Calculated properties

[HISS] NbW6Mo5(001) surface (space group No. 71), 20.1-Å-thick slab (remark: doubtful: it includes the strain energy of another functional's geometry): surface energy = 3.9 J/m²
[DFT (r2SCAN)] FrNa2Li3P2 (space group No. 166): calculated band gap = 1.3 eV
[DFT (r2SCAN)] RuIr2Co (space group I-4m2) (remark: doubtful: a missing or small moment may come from starting with too little spin, or none): formation energy = 0.1 eV per atom
[r²SCAN+rVV10] CdP2 (space group Pna21), Mn substituting for P (site 2 of 2), 1 in 16: net spin moment of the cell = 4 μB, largest spin moment on one atom = 3.690 μB
[hybrid DFT (HSE06)] CsRbC2O2 (space group Cmcm): density = 3.690 g/cm³, mean distance to the nearest neighbour = 1.806 Å, lattice constant a = 6.093 Å, lattice constant b = 13.34 Å, lattice constant c = 6.075 Å, mean distance from Cs to its 9 nearest neighbours = 3.146 Å
[PBEsol+DMFT] Hf2MnPd9 (space group No. 123), neutral palladium-site vacancy (site 3 of 4), 24-site supercell: largest lasting moment of a d shell in the paramagnet = 4.120 μB, largest instantaneous moment of a d shell = 4.189 μB
[DFT-PBEsol] Ga2TeS, Si substituting for Ga (next to 1 Ga, 1 S and 2 Te) in a sheet, 1 in 16 (remark: doubtful): substitution energy = 1.2 eV
[HISS] NbMo2Ir (space group No. 40): calculated band gap = 0.0 eV
[PET-MAD-S 1.6 (machine-learned potential)] LaRu2GeN (space group No. 63): formation energy = -0.7 eV per atom
[r²SCAN+SOC] Pt2PdTe6(10-10) surface (space group No. 162), 12.1-Å-thick slab (remark: doubtful: it includes the strain energy of another functional's geometry): surface energy = 0.8 J/m²
[GAM] MgHfZn2 (space group Fm-3m): density of states within about 0.4 eV of the Fermi level = 0.362 states/eV per atom
[hybrid DFT (HSE06)] Hf2ZrCoCu2Al3(110) surface (space group No. 38), 3.7-Å-thick slab (remark: doubtful: it includes the strain energy of another functional's geometry): surface energy = 2.2 J/m²
[PET-OMat-S (machine-learned potential)] ZrTi2Mn (space group P4/mmm): formation energy = -0.1 eV per atom
[hybrid DFT (HSE06)] Sb4Te3(11-20) surface (space group No. 166), 6.5-Å-thick slab: work function = 4.8 eV
[DFT (r2SCAN)] BaNi2Cu3 (space group No. 63): lattice constant a = 10.16 Å, lattice constant b = 7.947 Å, lattice constant c = 4.896 Å
[DFT-PBEsol] cadmium ferrite (space group No. 141), neutral oxygen self-interstitial, 28-site supercell: calculated gap between filled and empty levels = 0.000 eV
[r²SCAN+rVV10] Ga4AlP3Sb2 (space group Cm), Ge substituting for Ga (site 2 of 4), 1 in 12: substitution energy = 1.6 eV
[DFT (LDA)] CsRh2As2 (space group I4/mmm), (101) surface, 3.8 Å film (remark: doubtful): density of states within about 0.2 eV of the Fermi level = 1.021 states/eV per atom
[SOGGA] Co2In3 (space group No. 164): calculated band gap = 0.0 eV
[WC] LaPtGe3 (space group No. 107): calculated band gap = 0.0 eV
[MACE-MPA-0 (machine-learned potential)] Tl2Cu2GeTe4 (space group No. 42): volume = 30 Å³ per atom
[r²SCAN+rVV10] PdNi2 (space group No. 164): density of states within about 0.2 eV of the Fermi level = 1.007 states/eV per atom, spin polarisation near the Fermi level = -66.60 %, largest spin moment on one atom = 0.949 μB
[MVS] RhPt8Pd2 (space group C2/m), (100) surface, 13.6 Å film: work function = 4.8 eV
[hybrid DFT (HSE06)] Sc5GeSe5(100) surface (space group No. 12), 17.1-Å-thick slab: density of states within about 0.2 eV of the Fermi level = 0.292 states/eV per atom
[SOGGA11] NbMoO4 (space group No. 119), neutral niobium-on-molybdenum antisite, 30-site supercell: density of states within about 0.4 eV of the Fermi level = 0.216 states/eV per atom
[optB88-vdW] TaMoReSe6 (space group No. 8), ultrathin sheet, 1-layer: formation energy = -0.5 eV per atom
[DFT (r2SCAN)] Co5Pd4Ni (space group No. 156): density of states within about 0.4 eV of the Fermi level = 0.878 states/eV per atom, spin polarisation near the Fermi level = -67.38 %, largest spin moment on one atom = 2.164 μB
[MS1] Ba2CuSi3 (space group No. 69) (remark: doubtful: it includes the strain energy of another functional's geometry): formation energy = -0.4 eV per atom
[DFT-PBEsol] Sc8Bi3SbS4 (space group Fmm2): calculated band gap = 0.0 eV
[DFT-PBEsol] LaV2Si2C (space group P4/mmm): density of states within about 0.4 eV of the Fermi level = 0.643 states/eV per atom
[MACE-MPA-0 (machine-learned potential)] CuBC4N4 (space group P-43m), Br substituting for Cu, 1 in 4: substitution energy = 2.7 eV
[AM05] Mg6LaCu2 (space group P4/mmm), Mn substituting for Cu, 25% Mn: net spin moment of the cell = 3.405 μB, largest spin moment on one atom = 3.774 μB